Relaxed structures from a DFT study of OH adsorbed on Mo(321) precovered with 9.0 CO per nm²

They can include metastable forms and reference structures, such as a clean host or a free molecule. Learned potentials proposed many of the starting structures, and made any amorphous part.

A slab (C10HMo66O11), relaxed in rev-vdW-DF2 with the first 30 atoms held:
88
Lattice="9.9571 0 0 -1.9914 11.1768 0 0 0 25" pbc="T T F"
Mo 0 0 6
Mo 7.966 1.863 6
Mo 5.974 3.726 6
Mo 3.983 5.588 6
Mo 1.991 7.451 6
Mo 0 9.314 6
Mo 2.987 0.532 6.841
Mo 0.996 2.395 6.841
Mo 8.961 4.258 6.841
Mo 6.97 6.121 6.841
Mo 4.978 7.983 6.841
Mo 2.987 9.846 6.841
Mo 5.974 1.065 7.683
Mo 3.983 2.927 7.683
Mo 1.991 4.79 7.683
Mo 0 6.653 7.683
Mo 7.966 8.516 7.683
Mo 5.974 10.379 7.683
Mo 8.961 1.597 8.525
Mo 6.97 3.46 8.525
Mo 4.978 5.322 8.525
Mo 2.987 7.185 8.525
Mo 0.996 9.048 8.525
Mo -0.996 10.911 8.525
Mo 3.983 0.266 9.366
Mo 1.991 2.129 9.366
Mo 0 3.992 9.366
Mo 7.966 5.854 9.366
Mo 5.974 7.717 9.366
Mo 3.983 9.58 9.366
Mo 6.976 0.775 10.183
Mo 5.007 2.657 10.181
Mo 3.005 4.509 10.197
Mo 0.996 6.39 10.196
Mo -1.002 8.267 10.194
Mo 6.957 10.113 10.198
Mo 0.016 1.322 11.015
Mo -0.002 10.632 11.013
Mo 8.015 3.187 11.094
Mo 6.02 5.05 11.059
Mo 4.035 6.902 11.059
Mo 2.022 8.777 11.085
Mo 2.994 1.825 11.917
Mo 1.018 3.718 11.93
Mo -0.961 5.606 11.869
Mo 7.025 7.423 11.906
Mo 4.99 9.295 11.918
Mo 3 11.17 11.871
Mo 5.994 2.288 12.679
Mo 4.065 4.139 12.68
Mo 2.112 6.057 12.707
Mo 0.02 7.926 12.719
Mo 7.962 9.851 12.722
Mo 8.011 0.508 12.819
Mo 1.064 1.132 13.549
Mo 9.007 2.964 13.49
Mo 2.877 8.549 13.543
Mo 0.909 10.361 13.649
Mo 6.984 4.776 13.687
Mo 4.937 6.645 13.655
Mo 5.887 9.056 14.283
Mo 4.098 1.718 14.396
C 3.434 5.275 14.409
Mo -0.023 5.441 14.392
C 1.3 7.256 14.376
C -0.773 9.332 14.442
Mo 3.846 10.886 14.426
C 5.675 3.398 14.532
Mo 1.914 3.745 14.521
Mo 7.854 7.524 14.512
C 7.989 1.222 14.704
C 1.767 10.817 15.341
C 1.23 1.827 15.392
C 6.96 5.71 15.421
C 4.396 7.367 15.448
O 5.114 3.07 15.623
O 3.085 4.969 15.626
O 0.971 6.942 15.573
O -1.121 8.935 15.629
O 8.014 1.633 15.816
O 5.107 10.078 15.886
C -0.553 4.493 16.136
O 4.469 0.242 16.19
O 1.517 2.484 16.379
O 7.128 6.397 16.407
O 4.054 7.567 16.553
H 4.742 9.626 16.673
O 9.151 4.09 17.184

A slab (C10HMo66O11), relaxed in rev-vdW-DF2 with the first 30 atoms held:
88
Lattice="9.9571 0 0 -1.9914 11.1768 0 0 0 25" pbc="T T F"
Mo 0 0 6
Mo 7.966 1.863 6
Mo 5.974 3.726 6
Mo 3.983 5.588 6
Mo 1.991 7.451 6
Mo 0 9.314 6
Mo 2.987 0.532 6.841
Mo 0.996 2.395 6.841
Mo 8.961 4.258 6.841
Mo 6.97 6.121 6.841
Mo 4.978 7.983 6.841
Mo 2.987 9.846 6.841
Mo 5.974 1.065 7.683
Mo 3.983 2.927 7.683
Mo 1.991 4.79 7.683
Mo 0 6.653 7.683
Mo 7.966 8.516 7.683
Mo 5.974 10.379 7.683
Mo 8.961 1.597 8.525
Mo 6.97 3.46 8.525
Mo 4.978 5.322 8.525
Mo 2.987 7.185 8.525
Mo 0.996 9.048 8.525
Mo -0.996 10.911 8.525
Mo 3.983 0.266 9.366
Mo 1.991 2.129 9.366
Mo 0 3.992 9.366
Mo 7.966 5.854 9.366
Mo 5.974 7.717 9.366
Mo 3.983 9.58 9.366
Mo 6.968 0.788 10.208
Mo 4.972 2.663 10.186
Mo 2.971 4.532 10.206
Mo 0.994 6.374 10.182
Mo -0.989 8.243 10.189
Mo 6.992 10.103 10.179
Mo 0.038 1.321 11.039
Mo 3.99 6.897 11.035
Mo 2.014 8.78 10.996
Mo 8.001 3.176 11.092
Mo 5.98 5.049 11.072
Mo 0.051 10.643 11.082
Mo 3.007 1.869 11.876
Mo 1.015 3.726 11.94
Mo 8.951 5.591 11.872
Mo 6.977 7.438 11.923
Mo 5.003 9.269 11.897
Mo 3.022 11.169 11.909
Mo 8.049 0.388 12.707
Mo 6.041 2.316 12.719
Mo 4.022 4.186 12.716
Mo 0.097 7.856 12.688
Mo 8.069 9.741 12.669
Mo 2.054 6.143 12.754
Mo 3.027 8.579 13.498
Mo 0.957 10.323 13.521
Mo 8.879 2.846 13.581
Mo 6.859 4.787 13.635
Mo 0.962 1.122 13.68
Mo 5.02 6.636 13.736
Mo -0.246 5.294 14.293
Mo 3.894 1.649 14.393
C 7.303 1.61 14.366
C 5.248 3.496 14.405
C 3.281 5.524 14.437
C -0.491 9.048 14.417
Mo 5.866 9.236 14.424
C 7.456 10.928 14.423
Mo 7.905 7.422 14.473
Mo 3.911 11.145 14.487
Mo 1.851 3.843 14.55
O 8.205 4.065 15.227
C 3.711 8.992 15.28
C 1.034 1.976 15.448
C 6.042 6.595 15.428
O 7.017 1.319 15.599
O 4.908 3.124 15.584
O 2.988 5.122 15.64
O -0.917 8.739 15.591
O 7.049 10.548 15.564
C 3.501 0.316 15.876
C 0.472 6.356 15.892
H 7.944 3.766 16.122
O 4.427 9.567 16.146
O 1.162 2.692 16.424
O 6.836 6.707 16.362
O 0.913 6.876 16.82
O 1.314 10.831 16.816

A slab (C10HMo66O11), relaxed in rev-vdW-DF2 with the first 30 atoms held:
88
Lattice="9.9571 0 0 -1.9914 11.1768 0 0 0 25" pbc="T T F"
Mo 0 0 6
Mo 7.966 1.863 6
Mo 5.974 3.726 6
Mo 3.983 5.588 6
Mo 1.991 7.451 6
Mo 0 9.314 6
Mo 2.987 0.532 6.841
Mo 0.996 2.395 6.841
Mo 8.961 4.258 6.841
Mo 6.97 6.121 6.841
Mo 4.978 7.983 6.841
Mo 2.987 9.846 6.841
Mo 5.974 1.065 7.683
Mo 3.983 2.927 7.683
Mo 1.991 4.79 7.683
Mo 0 6.653 7.683
Mo 7.966 8.516 7.683
Mo 5.974 10.379 7.683
Mo 8.961 1.597 8.525
Mo 6.97 3.46 8.525
Mo 4.978 5.322 8.525
Mo 2.987 7.185 8.525
Mo 0.996 9.048 8.525
Mo -0.996 10.911 8.525
Mo 3.983 0.266 9.366
Mo 1.991 2.129 9.366
Mo 0 3.992 9.366
Mo 7.966 5.854 9.366
Mo 5.974 7.717 9.366
Mo 3.983 9.58 9.366
Mo 6.975 0.776 10.19
Mo 5.006 2.647 10.193
Mo 3.007 4.508 10.197
Mo 0.996 6.39 10.186
Mo -1.01 8.269 10.188
Mo 6.954 10.12 10.194
Mo 0.026 1.317 11.024
Mo 6.029 5.038 11.05
Mo 2.003 8.781 11.027
Mo 0.003 10.634 11.022
Mo 8.014 3.182 11.095
Mo 4.038 6.924 11.08
Mo 2.998 1.825 11.927
Mo 1.026 3.717 11.931
Mo -0.965 5.615 11.859
Mo 7.03 7.439 11.895
Mo 4.975 9.314 11.92
Mo 3.003 11.13 11.903
Mo 5.995 2.28 12.7
Mo 4.055 4.158 12.674
Mo 2.087 6.075 12.672
Mo 0.05 7.942 12.736
Mo 7.968 9.848 12.708
Mo 8.016 0.501 12.83
Mo 9.024 2.955 13.491
Mo 4.973 6.647 13.534
Mo 1.076 1.132 13.581
Mo 6.963 4.777 13.66
Mo 2.936 8.475 13.708
Mo 0.934 10.357 13.665
Mo 5.879 9.04 14.294
Mo 4.103 1.772 14.389
Mo -0.062 5.415 14.359
C 3.425 5.388 14.376
C 1.221 7.301 14.414
C -0.805 9.405 14.448
C 5.681 3.414 14.546
Mo 1.95 3.801 14.526
Mo 7.838 7.535 14.49
Mo 3.796 10.868 14.474
C 7.959 1.221 14.707
C 1.204 1.912 15.393
C 6.801 5.782 15.354
C 1.72 10.921 15.354
O 5.087 3.137 15.632
O 3.089 5.117 15.601
O 0.835 6.898 15.574
O -1.177 8.99 15.618
C 3.327 8.13 15.674
O 7.958 1.512 15.865
O 5.134 10.052 15.898
C -0.734 4.461 16.041
O 4.405 0.331 16.222
O 1.473 2.58 16.38
O 6.888 6.455 16.358
H 5.629 10.668 16.476
O 3.422 7.896 16.801
O 8.908 4.05 17.072

A slab (C10HMo66O11), relaxed in rev-vdW-DF2 with the first 30 atoms held:
88
Lattice="9.9571 0 0 -1.9914 11.1768 0 0 0 25" pbc="T T F"
Mo 0 0 6
Mo 7.966 1.863 6
Mo 5.974 3.726 6
Mo 3.983 5.588 6
Mo 1.991 7.451 6
Mo 0 9.314 6
Mo 2.987 0.532 6.841
Mo 0.996 2.395 6.841
Mo 8.961 4.258 6.841
Mo 6.97 6.121 6.841
Mo 4.978 7.983 6.841
Mo 2.987 9.846 6.841
Mo 5.974 1.065 7.683
Mo 3.983 2.927 7.683
Mo 1.991 4.79 7.683
Mo 0 6.653 7.683
Mo 7.966 8.516 7.683
Mo 5.974 10.379 7.683
Mo 8.961 1.597 8.525
Mo 6.97 3.46 8.525
Mo 4.978 5.322 8.525
Mo 2.987 7.185 8.525
Mo 0.996 9.048 8.525
Mo -0.996 10.911 8.525
Mo 3.983 0.266 9.366
Mo 1.991 2.129 9.366
Mo 0 3.992 9.366
Mo 7.966 5.854 9.366
Mo 5.974 7.717 9.366
Mo 3.983 9.58 9.366
Mo 6.969 0.781 10.178
Mo 5.003 2.665 10.176
Mo 3.008 4.498 10.188
Mo 0.998 6.382 10.203
Mo -0.998 8.264 10.205
Mo 6.954 10.114 10.206
Mo 0.005 1.322 10.999
Mo 0.002 10.636 11.024
Mo 8.005 3.198 11.097
Mo 6.008 5.06 11.062
Mo 4.032 6.897 11.064
Mo 2.032 8.784 11.082
Mo 2.994 1.82 11.898
Mo 1.009 3.706 11.916
Mo -0.973 5.604 11.885
Mo 7.026 7.426 11.915
Mo 5.015 9.29 11.922
Mo 3.003 11.173 11.885
Mo 5.975 2.328 12.651
Mo 4.001 4.162 12.719
Mo 2.06 6.057 12.664
Mo 0.031 7.932 12.718
Mo 7.992 9.854 12.739
Mo 8.011 0.512 12.823
Mo 1.05 1.143 13.532
Mo 9.008 2.963 13.48
Mo 2.881 8.507 13.543
Mo 7.017 4.771 13.716
Mo 4.958 6.645 13.676
Mo 0.935 10.338 13.667
Mo 5.902 9.06 14.312
Mo 3.83 10.922 14.337
Mo 4.007 1.604 14.437
Mo 0.08 5.41 14.394
C 1.393 7.251 14.43
Mo 2.017 3.655 14.469
Mo 7.884 7.506 14.504
C -0.747 9.329 14.469
C 5.885 3.206 14.589
C 3.701 5.189 14.586
C 8.148 1.129 14.738
C 1.824 1.536 15.279
C 7.184 5.62 15.48
C 4.479 7.326 15.5
C 1.766 10.246 15.532
O 5.378 2.777 15.647
O 0.997 6.923 15.601
O -1.122 8.921 15.643
O 3.168 4.929 15.696
O 8.197 1.471 15.867
O 4.992 10.077 15.87
C -0.067 4.217 16.042
O 2.599 2.083 16.12
O 7.371 6.33 16.443
O 4.167 7.49 16.617
H 4.598 9.607 16.634
O 1.97 10.068 16.682
O -0.113 3.676 17.068

A slab (C10Mo66O10), relaxed in rev-vdW-DF2 with the first 30 atoms held:
86
Lattice="9.9571 0 0 -1.9914 11.1768 0 0 0 25" pbc="T T F"
Mo 0 0 6
Mo 7.966 1.863 6
Mo 5.974 3.726 6
Mo 3.983 5.588 6
Mo 1.991 7.451 6
Mo 0 9.314 6
Mo 2.987 0.532 6.841
Mo 0.996 2.395 6.841
Mo 8.961 4.258 6.841
Mo 6.97 6.121 6.841
Mo 4.978 7.983 6.841
Mo 2.987 9.846 6.841
Mo 5.974 1.065 7.683
Mo 3.983 2.927 7.683
Mo 1.991 4.79 7.683
Mo 0 6.653 7.683
Mo 7.966 8.516 7.683
Mo 5.974 10.379 7.683
Mo 8.961 1.597 8.525
Mo 6.97 3.46 8.525
Mo 4.978 5.322 8.525
Mo 2.987 7.185 8.525
Mo 0.996 9.048 8.525
Mo -0.996 10.911 8.525
Mo 3.983 0.266 9.366
Mo 1.991 2.129 9.366
Mo 0 3.992 9.366
Mo 7.966 5.854 9.366
Mo 5.974 7.717 9.366
Mo 3.983 9.58 9.366
Mo 6.978 0.77 10.222
Mo 4.978 2.663 10.192
Mo 2.983 4.533 10.187
Mo 0.982 6.385 10.165
Mo -0.995 8.242 10.182
Mo 6.985 10.102 10.203
Mo 0.044 1.312 11.04
Mo 3.987 6.912 11.026
Mo 2.01 8.79 11.017
Mo 8.021 3.166 11.065
Mo 6.011 5.046 11.091
Mo 0.034 10.642 11.092
Mo 3.008 1.863 11.883
Mo 1.059 3.715 11.89
Mo -0.99 5.584 11.883
Mo 6.98 7.427 11.917
Mo 3.022 11.17 11.914
Mo 4.99 9.262 11.955
Mo 8.018 0.42 12.747
Mo 6.051 2.342 12.69
Mo 4.006 4.207 12.71
Mo 2.024 6.139 12.678
Mo 0.056 7.908 12.681
Mo 7.989 9.73 12.692
Mo 8.948 2.916 13.547
Mo 6.881 4.727 13.581
Mo 3.033 8.572 13.582
Mo 0.977 10.338 13.563
Mo 0.962 1.055 13.672
Mo 4.955 6.614 13.664
Mo -0.226 5.294 14.276
Mo 6.023 0.019 14.439
Mo 3.905 1.697 14.358
C 5.188 3.548 14.386
C 3.143 5.655 14.413
Mo 7.876 7.255 14.41
C 7.448 1.829 14.496
Mo 1.877 3.784 14.479
C 7.591 10.82 14.526
C -0.18 8.914 14.595
Mo 5.883 9.232 14.592
C 5.83 7.036 15.348
C 3.654 9.17 15.331
C 0.977 1.974 15.417
O 7.005 1.45 15.626
O 4.869 3.201 15.574
O 2.798 5.243 15.596
O -0.72 8.499 15.631
O 7.14 10.537 15.669
C 8.447 4.908 15.807
C 3.53 0.397 15.882
O 6.579 7.589 16.198
O 4.354 9.765 16.198
O 1.139 2.677 16.389
O 7.802 4.649 16.748
O 1.358 10.973 16.863
